Calculations on an unsupported 3-cation-layer (111) slab cleaved from ferroelectric o-Hf₀.₅Zr₀.₅O₂ (Pca21) (polar axis c, Hf and Zr in alternate planes, bare) with one-shot HSE06 on r2SCAN+rVV10 orbitals and geometries (remark: this method missed its lab check; the k-mesh can miss a band edge) yield an E_vac − E_VBM(bulk) at the positive polar surface of 7.68 eV and an ionization energy (IE) from the bulk VBM at the face with negative polarization charge of 8.56 eV. With LAK + Boltzmann transport, we obtain for Ta-capped fcc Rh(100) (thin cap, melt-quenched) (layer of 26 atoms per nm², mean of 2 samples, 116 Å² surface cell) (remark: the same calculation in r2SCAN missed its lab check; a learned potential made the layer; so thin a layer can crystallize, which makes the result depend on the cell) a surface diffuseness 1 − p (0 = fully specular) of 0.761 and a resistivity increase due to surface scattering times film thickness, per surface, for thick films of 5.02 μΩ cm nm.